- Ti₅Ta₂Co₂Zn in P4/mbm: DFT (r2SCAN) avg. Bader vol. (Ti) 11.0 Å^3, avg. Bader vol. (Ta) 22.6 Å^3, avg. Bader vol. (Co) 17.9 Å^3, avg. Bader vol. (Zn) 20.0 Å^3
- La₃CuAl₃ in C2/m: DFT (r2SCAN) elastic constant C44 33.8 GPa, elastic constant C55 19.2 GPa, elastic constant C66 29.4 GPa, elastic constant C15 21.7 GPa, elastic constant C25 -3.9 GPa, elastic constant C35 17.4 GPa